First-principles data

When Ba2CoTaO6 (barium cobalt tantalum oxide) (I4/mmm) is calculated with r2SCAN+U, the largest atomic moment is 2.99 μB, the magnetisation is 0.00 T and the lead of parallel spins over the best other order is -28.3 meV per magnetic atom.
We ran PBEsol, quasi-harmonic to first order on Y2ZrO5 (P21/m) and found that its mean linear thermal expansion at 300 K by PBEsol is 8.8 10⁻⁶/K, its mean linear thermal expansion from 300 to 1000 K by PBEsol is 10.0 10⁻⁶/K and its mean Grüneisen parameter at 300 K by PBEsol is 1.61.
We ran DFT (PBE) on Eu2MgWO6 (europium magnesium tungsten oxide) (P2_1/c) and found that its formation energy is -2.75 eV per atom.
We ran r2SCAN meta-GGA on FeRh8 (I4/mmm) and found that its formation energy is -0.02 eV per atom.
We ran r2SCAN meta-GGA on CrReRuP (chromium rhenium ruthenium phosphide) (I-4) and found that its volume is 13.1 Å³ per atom.
We ran DFT (PBE) on Fe2O3 (ferric oxide) (P3_121) and found that its formation energy is -1.17 eV per atom. Experimentally, Fe2O3 (α, R-3c) has a formation enthalpy of -196.5 kcal/mol (298 K).
When Na2LaFe3O9 (P-3m1) is calculated with r2SCAN meta-GGA, the largest atomic moment is 3.03 μB, the magnetisation is 0.81 T, the size of the spin polarisation at Fermi level is 26 % and the lead of parallel spins over the best other order is 62.7 meV per magnetic atom.
When CeRu3Si2 (cerium ruthenium silicide) (Cccm) is calculated with r2SCAN meta-GGA, the formation energy is -0.71 eV per atom.
We ran HSE06 hybrid DFT on Ra2LaBiO6 (radium lanthanum bismuth oxide) (C2/m) and found that its volume is 17.4 Å³ per atom.
We ran DFT (PBE) on LaAuTe (Pnma) and found that its density is 8.71 g/cm³, its energy above competing phases is 37 meV/atom and its cohesive energy is 4.39 eV/atom.
We ran HSE06 hybrid DFT on Sr2PtTiO6 (I4/m) and found that its calculated least direct gap is 2.66 eV, its density is 7.14 g/cm³ and its energy above competing phases is 5 meV/atom.
We ran PBE0 on NaClO4 (sodium perchlorate) (F-43m) and found that its calculated band gap is 7.07 eV.
When Na2Co5O10 (sodium cobalt oxide) (P-1) is calculated with r2SCAN+U, the volume is 11.2 Å³ per atom.
We ran r2SCAN meta-GGA on NaTlTa2O6 (sodium thallium tantalum oxide) (R-3) and found that its density is 7.43 g/cm³, its energy above competing phases is 26 meV/atom and its cohesive energy is 6.27 eV/atom.
We ran r2SCAN+U on Cs2MgVCl6 (cesium magnesium vanadium chloride) (P-3m1) and found that its formation energy is -2.11 eV per atom.
When CaAl2Ge2 (calcium aluminum germanide) (P-3m1) is calculated with r2SCAN meta-GGA, the net magnetic moment is 0.00 μB per atom.
When Ca(OH)2·5H2O (P1) is calculated with r2SCAN+D3, the density is 1.90 g/cm³ and the energy above competing phases is 23 meV/atom.
We ran r2SCAN meta-GGA on half-Heusler TiIrSn (no spin) and found that its calculated band gap is 0.00 eV.
We ran DFT (PBE) on intermetallic Mn3IrPd2 (P4/mmm) and found that its density is 11.08 g/cm³, its energy above competing phases is 25 meV/atom, its cohesive energy is 4.69 eV/atom and its states at Fermi level is 0.65 per eV per atom.
When Mo2S3 (P21/m) is calculated with r2SCAN+rVV10, the density is 5.81 g/cm³, the energy above competing phases is 51 meV/atom, the cohesive energy is 5.09 eV/atom and the states at Fermi level is 0.34 per eV per atom. In the lab, it shows a density of 5.9 g/cm³.
When intermetallic MgTiCu2 (Fm-3m) is calculated with r2SCAN meta-GGA, the density is 5.76 g/cm³, the energy above competing phases is 45 meV/atom, the cohesive energy is 3.63 eV/atom and the states at Fermi level is 0.50 per eV per atom.
We ran a study of an altermagnet's splitting in HSE06 (with r2SCAN+rVV10's k-mesh correction) on NaVCl3 (Pnma) (remark: from a coarse k-mesh) and found that its mean altermagnetic splitting in HSE06 is 0.004 eV.
When CsCl-type NH4I is calculated with r2SCAN meta-GGA, the formation energy is -0.48 eV per atom. Measurements on NH4I (Fm-3m) find a formation enthalpy of -201.4 kJ/mol, or -0.3479 eV/atom (298 K).
When Gd1 I6 Te1 (P1) is calculated with r2SCAN meta-GGA, the largest atomic moment is 7.00 μB and the magnetisation is 0.22 T.